Simulation summary

## 4H-NbSe2 (P-6m2)
r2SCAN+D3(BJ) results
lattice constant a: 3.460 Å
lattice constant c: 25.34 Å
experiment: a = 3.44, c = 25.24 Å (4Ha)

## Zr6C5O (C2/m)
DFT-r2SCAN results
lattice constant a: 5.751 Å
unit-cell parameter b: 9.957 Å
lattice constant c: 5.747 Å
crystal density: 6.675 g cm⁻³
avg. NN distance rNN: 2.311 Å
∠(a, c) of the conventional cell: 109.5 degrees

## ZrCr6Ge6 (P6/mmm, #191)
DFT-r2SCAN results
lattice constant a: 5.016 Å
lattice constant c: 8.235 Å
crystal density: 7.765 g cm⁻³
avg. NN distance rNN: 2.545 Å
min. internuclear distance: 2.508 Å

## ScMnRh2 (Fm-3m, #225)
DFT-PBEsol results
lattice constant a: 6.175 Å
crystal density: 8.624 g cm⁻³
avg. NN distance rNN: 2.674 Å
min. internuclear distance: 2.674 Å

## Mg8Ga (I4/mmm, #139), Si atom occupying a Ga lattice site, site fraction 1/8
DFT-r2SCAN results
lattice constant a: 9.386 Å
lattice constant c: 4.388 Å
mean distance between the dopant and its 12 nearest neighbours: 3.062 Å
relative change in volume per atom: -0.258 %

## WSi4C5 (R3m, #160), P atom occupying a C lattice site (site 1 of 5), x_P = 20%
DFT-r2SCAN results
lattice constant a: 3.084 Å
lattice constant c: 42.30 Å
mean distance between the dopant and its 4 nearest neighbours: 2.349 Å
relative change in volume per atom: 7.028 %

## Pd4NiCu3 (P4/mmm, #123)
DFT-r2SCAN results
lattice constant a: 4.156 Å
lattice constant c: 6.096 Å

## CsPbAs (Cm, #8), K atom occupying a Cs lattice site, site fraction 1/12
DFT-r2SCAN results
lattice constant a: 7.579 Å
unit-cell parameter b: 4.385 Å
lattice constant c: 7.280 Å
mean distance between the dopant and its 3 nearest neighbours: 3.299 Å
relative change in volume per atom: -0.802 %

## HfSnPtS6, Bi atom occupying a Pt lattice site in a sheet, site fraction 1/4
DFT-r2SCAN results
lattice constant a: 6.301 Å
thickness between the outermost atoms: 2.996 Å
mean distance between the dopant and its 6 nearest neighbours: 2.692 Å
per-atom area change ΔA/A0: 2.200 %

## Ti3Cu4Al (Pmm2, #25), Zn atom occupying an Al lattice site, site fraction 1/4
DFT-r2SCAN results
lattice constant a: 3.017 Å
unit-cell parameter b: 6.204 Å
lattice constant c: 5.898 Å
mean distance between the dopant and its 14 nearest neighbours: 2.813 Å
relative change in volume per atom: -0.119 %

## D019 Ti3In (P63/mmc, #194)
DFT-r2SCAN results
lattice constant a: 5.899 Å
lattice constant c: 4.773 Å
experiment: a = 5.89 Å (D0_19 (Ni3Sn type), 298 K, X-ray diffraction)

## In3Al3As4Sb2 (P2, #3)
DFT-r2SCAN results
lattice constant a: 6.060 Å
unit-cell parameter b: 6.046 Å
lattice constant c: 9.520 Å

## In3Al4P6As (Cm, #8), Pb atom occupying an Al lattice site (site 3 of 4), site fraction 1/12
DFT-r2SCAN results
lattice constant a: 13.40 Å
unit-cell parameter b: 4.057 Å
lattice constant c: 12.12 Å
mean distance between the dopant and its 4 nearest neighbours: 2.723 Å
relative change in volume per atom: 1.993 %

## AuCuSn3 (P-1, #2)
DFT-PBEsol results
lattice constant a: 3.982 Å
unit-cell parameter b: 7.163 Å
lattice constant c: 7.693 Å

## Sr2PdCuAs2 (P-6m2, #187)
DFT-r2SCAN results
lattice constant a: 4.263 Å
lattice constant c: 8.801 Å
crystal density: 5.936 g cm⁻³
avg. NN distance rNN: 2.739 Å
min. internuclear distance: 2.461 Å

## ZrGe2Si3N8 (Imm2, #44), C atom occupying a N lattice site (next to 1 Ge and 3 Si), site fraction 1/16
DFT-r2SCAN results
lattice constant a: 5.748 Å
unit-cell parameter b: 5.861 Å
lattice constant c: 8.202 Å
mean distance between the dopant and its 4 nearest neighbours: 2.020 Å
relative change in volume per atom: 0.963 %

## InNbO4 (P2/c), Lu substituting for Nb, 1 in 4
DFT-HSE06 results
lattice constant a: 4.819 Å
unit-cell parameter b: 5.892 Å
lattice constant c: 5.290 Å
mean distance between the dopant and its 6 nearest neighbours: 2.179 Å
relative change in volume per atom: 4.204 %

## ordered In0.875Ga0.125Se0.625S0.375 (P3m1, #156), P atom occupying a S lattice site (site 3 of 3), site fraction 1/12
r2SCAN+D3(BJ) results
lattice constant a: 3.940 Å
lattice constant c: 33.05 Å
mean distance between the dopant and its 3 nearest neighbours: 2.502 Å
relative change in volume per atom: -0.047 %

## BaAg2SiS3Se (Cm), As substituting for Se, 1 in 4
DFT-r2SCAN results
lattice constant a: 8.037 Å
unit-cell parameter b: 9.591 Å
lattice constant c: 6.287 Å
d_avg (doped site to nearest atom): 2.285 Å
relative change in volume per atom: -0.905 %

## C15 YCo2, Zr atom occupying an Y lattice site, site fraction 1/8
DFT-r2SCAN results
lattice constant a: 7.139 Å
mean distance between the dopant and its 16 nearest neighbours: 2.958 Å
relative change in volume per atom: -1.476 %

## TiCoNi2Si2 (P21/m, #11)
DFT-r2SCAN results
lattice constant a: 5.738 Å
unit-cell parameter b: 3.560 Å
lattice constant c: 6.941 Å

## TiMnCu4In2 (P4/mmm)
DFT-PBEsol results
lattice constant a: 4.366 Å
lattice constant c: 6.057 Å

## TaNbWSi6 (Fmm2, #42)
DFT-r2SCAN results
lattice constant a: 4.605 Å
unit-cell parameter b: 8.031 Å
lattice constant c: 13.79 Å
crystal density: 8.159 g cm⁻³
avg. NN distance rNN: 2.646 Å
min. internuclear distance: 2.640 Å

## Fe2Pt4Ni3 (C2/m, #12)
DFT-r2SCAN results
lattice constant a: 8.216 Å
unit-cell parameter b: 3.803 Å
lattice constant c: 7.913 Å
crystal density: 14.93 g cm⁻³
avg. NN distance rNN: 2.578 Å
∠(a, c) of the conventional cell: 106.0 degrees

## ordered Sn0.1Ge0.3Si0.6 (R3m, #160)
DFT-PBEsol results
lattice constant a: 3.964 Å
lattice constant c: 48.72 Å

## V2Al (I4/mmm, #139)
DFT-r2SCAN results
lattice constant a: 3.109 Å
lattice constant c: 8.703 Å

## Sr3Zn2Sn4 (C2/m, #12), Ge atom occupying a Sn lattice site (3-fold site), site fraction 1/12
DFT-PBEsol results
lattice constant a: 11.91 Å
unit-cell parameter b: 4.632 Å
lattice constant c: 9.000 Å
mean distance between the dopant and its 3 nearest neighbours: 2.741 Å
relative change in volume per atom: -1.090 %

## Ba2SiSSe3 (P21/m, #11)
DFT-HSE06 results
lattice constant a: 6.973 Å
unit-cell parameter b: 7.051 Å
lattice constant c: 9.136 Å
∠(a, c) of the conventional cell: 108.5 degrees

## Hf3Ru2Ni (P4/mmm, #123)
DFT-r2SCAN results
lattice constant a: 3.211 Å
lattice constant c: 9.613 Å
crystal density: 13.34 g cm⁻³
avg. NN distance rNN: 2.772 Å
min. internuclear distance: 2.753 Å

## anti-NiAs-type NbN, Hf atom occupying a Nb lattice site, site fraction 1/18
DFT-r2SCAN results
lattice constant a: 2.979 Å
lattice constant c: 5.570 Å
mean distance between the dopant and its 6 nearest neighbours: 2.236 Å
relative change in volume per atom: 0.449 %

## Mg3MoN4 (Pmn21, #31), P atom occupying a N lattice site (site 3 of 3), site fraction 1/16
DFT-r2SCAN results
lattice constant a: 6.822 Å
unit-cell parameter b: 5.898 Å
lattice constant c: 5.280 Å
mean distance between the dopant and its 4 nearest neighbours: 2.391 Å
relative change in volume per atom: 4.129 %

## Y3Ru3Ga8 (C2/m, #12), Pt atom occupying a Ru lattice site (4-fold site), site fraction 1/6
DFT-r2SCAN results
lattice constant a: 13.15 Å
unit-cell parameter b: 9.682 Å
lattice constant c: 4.168 Å
mean distance between the dopant and its 4 nearest neighbours: 2.597 Å
relative change in volume per atom: -0.068 %